Computed values

At the DFT-PBE level, h-BaTiO3 (-2% axial strain in the [0001] direction) shows a hole mass (harmonic mean over directions) of 2.059 m_e, an energy relative to the unstrained cell of 4.463 meV/atom and a uniaxial stress, positive in tension of -5.276 GPa.